Simulation summary

[v2-sregTM] KAgF2 in P63/mmc, No. 194, biaxially strained by -3% in the (11-20) plane: calculated lowest direct band-gap energy E_dir = 2.043 eV
[PET-OMAD-S (machine-learned potential)] CaMg2Ag4 in I4/mmm, No. 139: bulk modulus K = 60 GPa
[GW (G₀W₀@PBEsol)] FeAl in Pm-3m, No. 221: electronic DOS in a window of about ±0.2 eV centered on the Fermi energy = 1.166 states/eV per atom, spin polarisation in the vicinity of the Fermi level = -77.46 %
[LDA] KMgPCl6 in P312, No. 149, +3.6% biaxial strain in (10-10), no Poisson relaxation: calculated band gap = 3.12 eV